compound	symmetry	functional	calculated band gap [eV]
Ge3Si5	Cm	HSE06@PBE	0.9